Simulation summary

freestanding monolayer h-BN, one impact of a neutral 50 eV Ar atom, incident at 75° from the normal, on a line that passes 1.94 Å from N at the top and 1.56 Å from B at the top, slab at 0 K, depths below the host's highest atom, negative above it
functional: r²SCAN molecular dynamics
remark: one trajectory, not a mean
slab KE at t = 25.9 fs: 0.02 eV
slab KE at t = 30.1 fs: 0.04 eV
slab KE at t = 51.5 fs: 1.41 eV
slab KE at t = 69.1 fs: 2.74 eV
slab KE at t = 95.5 fs: 2.47 eV
slab KE at t = 117.4 fs: 2.17 eV